Computed values

Q: What does GGA-PBEsol give for the ScZr2Ni2 (100) surface (P4/mbm, tetragonal) (7.3 Å film)?
A: The density of states within about 0.2 eV of the Fermi level is 1.021 states/eV per atom.

Task: estimate the HSE result for Mo6NiRh (Pm-3, cubic).
Answer: formation energy 0.10 eV/atom

Q: What does HSE give for Pb at the Si position in Ba2Pt5Si (I4mm, tetragonal) (1 in 4) (remark: doubtful: it includes the strain energy of another functional's geometry)?
A: The substitution energy is 2.02 eV.

Q: What does GGA-PBEsol give for a (010)-oriented film of CoPt3Ni3 (about 7 Å thick (on the ordered crystal's own axes))?
A: The work function is 5.23 eV.

Q: What does HSE give for Ca3MgC6 (Pm)?
A: The calculated band gap is 1.85 eV.

Q: What does GGA-PBEsol give for a neutral Li interstitial defect in potassium tantalate (KTaO3) (R-3, rhombohedral) (40-atom cell, from the pure elements)?
A: The formation energy is 0.55 eV.

Q: What does MACE-MPA-0 (machine-learned potential) give for FePt4Ni4 (I4/mmm, tetragonal)?
A: The elastic constant C44 is 123.7 GPa, the Poisson's ratio (Hill average) is 0.325, the longitudinal speed of sound in a polycrystal is 4.821 km/s, the transverse speed of sound in a polycrystal is 2.453 km/s and the elastic Debye temperature is 345.3 K.

Task: estimate the GGA-PBEsol result for P at the N position (site 2 of 3) in Nb2Mo2CN3 (P2/m, monoclinic) (1 in 12).
Answer: density of states within about 0.4 eV of the Fermi level 0.317 states/eV per atom

Q: What does HISS give for FeCo2B (Pnma, orthorhombic) (remark: doubtful: the cells may be in different spin or electronic states, so their differences needn't come from the stated change)?
A: The net magnetic moment is 1.50 μB/atom.

Task: estimate the GGA-PBEsol result for Cr at the Sn position in Ruddlesden–Popper Ba3Sn2O7 (1 in 4) (remark: doubtful).
Answer: calculated widest gap near the Fermi level 0.884 eV

Task: estimate the GGA-PBEsol result for a neutral Y interstitial in Mg3Y3PdAuCu (P3, trigonal) (27-atom cell) (remark: doubtful: a label or description may not fit the structure that was computed).
Answer: density of states within about 0.4 eV of the Fermi level 0.693 states/eV per atom

Q: What does MACE-MPA-0 (machine-learned potential) give for Hf at the Ta position (site 1 of 2) in Bi4Ta2O11 (P-1, triclinic) (1 in 4)?
A: The substitution energy is -0.38 eV.

Q: What does HSE give for the Ag2CuAl2 (10-11) surface (R-3m, rhombohedral) (4.9 Å film)?
A: The density of states within about 0.2 eV of the Fermi level is 0.258 states/eV per atom.

Q: What does HSE give for IrGeSe (P21, monoclinic)?
A: The calculated band gap is 1.35 eV.

Q: What does optPBE-vdW give for the Ti5Ir6Zn (001) surface (Immm, orthorhombic) (12.3 Å film)?
A: The work function is 4.72 eV.

Q: What does r²SCAN give for the Li2Ba2PSb (11-20) surface (P-6m2, hexagonal) (4.7 Å film)?
A: The surface energy is 0.54 J/m2.

Task: estimate the HSE result for Au substituting for Pd (12-fold site) in SrPd3P (C2/m) (1 in 18) (remark: doubtful: it relaxed to a cell whose proportions differ from the given one's by over 8%).
Answer: substitution energy 0.53 eV

Task: estimate the HSE result for a neutral Ir-on-Zn antisite in Ir7Zn (Fm-3m) (32-atom cell, Ir-rich) (remark: doubtful: it includes the strain energy of another functional's geometry).
Answer: formation energy 0.12 eV

Task: estimate the SCAN0 result for Cu3AgCd2Ge2S4Se4 (C2, monoclinic).
Answer: calculated band gap 2.05 eV

Q: What does HSE12s give for Ta7Mo (P-1, triclinic)?
A: The density of states within about 0.4 eV of the Fermi level is 1.019 states/eV per atom.

Q: What does r2SCAN+D3(BJ) give for a sheet of AuGaBrI3 (P1) (1 layer) (remark: doubtful)?
A: The electron affinity is 3.66 eV.

Q: What does GGA-PBEsol give for a neutral Nb vacancy in Nb2Cr3Al (R-3m) (24-atom cell)?
A: The density of states within about 0.4 eV of the Fermi level is 0.812 states/eV per atom.

Q: What does LDA give for a (110)-oriented film of YPd2Sn (about 7 Å thick)?
A: The density of states within about 0.2 eV of the Fermi level is 0.401 states/eV per atom.

Q: What does HSE give for Ni4CuAl3 (P4/mmm, tetragonal)?
A: The density of states within about 0.4 eV of the Fermi level is 0.323 states/eV per atom.

Task: estimate the GGA-PBEsol result for Ti5Co6Ni (Immm, orthorhombic).
Answer: volume 12.1 Å³/atom

Task: estimate the HSE result for In2Al5P3As4 (R3m).
Answer: calculated widest gap near the Fermi level 1.928 eV and calculated gap between filled and empty levels 1.928 eV

Task: estimate the optB88-vdW result for the (11-20) surface of BaSrCuGe (R3m) (8.6 Å film) (remark: doubtful: it includes the strain energy of another functional's geometry).
Answer: surface energy 0.60 J/m2

Q: What does HSE give for a (001) film of Ni4Au2Si7 (about 8 Å thick, with Co for the outermost Ni)?
A: The calculated band gap is 0.00 eV.

Task: estimate the r2SCAN+D3(BJ) result for a neutral Se vacancy (site 5 of 9) in Ta2Sn3SSe9 (P1) (30-atom cell, from the pure elements).
Answer: formation energy 1.67 eV

Task: estimate the HSE result for the (010) surface of Sr3Au2Ga4 (C2/m) (9.0 Å film).
Answer: work function 3.27 eV

Q: What does rev-vdW-DF2 give for Pt at the Ag position (site 3 of 4) in Ag9ZnAl2 (P4/mmm, tetragonal) (1 in 18)?
A: The density of states within about 0.4 eV of the Fermi level is 0.310 states/eV per atom.

Task: estimate the HSE06+D3(BJ) result for a two-dimensional (2D) nanosheet of SnZnTe2 (P63mc, hexagonal) (2 layers).
Answer: calculated smallest direct gap 1.082 eV